First-principles data

## SrCaMg4Si2Sn2 (space group Amm2)
r2SCAN+D3(BJ) results
remark: doubtful: it includes the strain energy of another functional's geometry
enthalpy of formation: -0.4 eV atom⁻¹

## AlAuTi (space group Immm)
PBEsol results
enthalpy of formation: -0.5 eV atom⁻¹

## Al2CuPd (space group P4/mmm)
PBEsol results
enthalpy of formation: -0.6 eV atom⁻¹

## SnPb2SeTe2 (space group Imm2)
optB88-vdW results
remark: doubtful: it includes the strain energy of another functional's geometry
enthalpy of formation: -0.4 eV atom⁻¹